First-principles data

1. Se4 Sn1 Zr1 in P-3m1, at the lattice parameters of ZrSnS4: r²SCAN+rVV10 computed band gap 0.2 eV
2. O2 Pb1 S1 Ti1 in P4/mmm: GGA-PBE (remark: doubtful: the gap is so narrow that the bands may be inverted) electron effective mass 0.60 electron masses
3. Au in I4/mmm: PET-MAD-S 1.6 (machine-learned potential) energy relative to the fcc structure 18.38 meV/atom
4. NbN in Fm-3m: rev-vdW-DF2 (remark: doubtful) density of states within about 0.2 eV of the Fermi level 0.460 states/eV per atom
5. ordered AuGa0.5Al0.5S2 in I-4, 4.5 GPa: GGA-PBE change in volume -5.366 %
6. Al1 N4 Y3 in R-3m: r²SCAN computed smallest direct gap 1.619 eV
7. Pd1 Te2, free-standing 2D crystal: LDA+SOC electron affinity 4.2 eV
8. Ga1 Lu3 O6 in R3: SevenNet-l3i5 (machine-learned potential) shear modulus (Hill average) 65.38 GPa, Young's modulus (Hill average) 172.1 GPa, elastic constant C11 279.1 GPa, elastic constant C12 140.4 GPa, elastic constant C13 100.5 GPa, elastic constant C33 199.4 GPa
9. Cd1 Cl2, free-standing 2D crystal: PBE+D3(BJ) ionization energy 8.0 eV
10. ordered In0.8Al0.2As in I-4: GGA-PBE computed band gap 0.0 eV
11. Al1 As1: GW (G0W0 from PBE) computed smallest direct gap 2.707 eV; vs observed: smallest direct gap 3.03 eV (zinc blende, 300 K)
12. Ba1 F6 Sn1 in R-3: PET-OMat-S (machine-learned potential) volume 23 Å³ per atom
13. Te1 Zn1: PBE+D3(BJ) computed band gap 1.3 eV; vs observed: band gap 2.26 eV (cubic, 300 K)
14. Ga4AlPAs4 in R3m, +1% biaxial strain in the (0001) plane: SevenNet-0+D3(BJ) (machine-learned potential) energy relative to the unstrained cell 1.727 meV/atom, mean in-plane stress, positive in tension 1.236 GPa
15. Br6 Cs2 Pb1 Zn1 in I4/m: PET-OMat-S+D3(BJ) (machine-learned potential) shear modulus (Hill average) 7.18 GPa, Young's modulus (Hill average) 19.64 GPa, elastic constant C11 33.27 GPa, elastic constant C12 16.32 GPa, elastic constant C13 22.33 GPa, elastic constant C33 36.99 GPa
16. CdGeSb2Te5 in P3m1, -0.75% biaxial strain in the (0001) plane: LDA (remark: doubtful: the gap is so narrow that the bands may be crossed or inverted) computed band gap 0.0 eV